DFT-LDA run on orthorhombic Al2ReMn3 (space group Amm2, No. 38) (remark: doubtful: it includes the strain energy of another functional's geometry) finished: energy of mixing ΔE_mix (reference states: Mn2Al and Re2Al, both in space group I4/mmm) = 23.16 meV/atom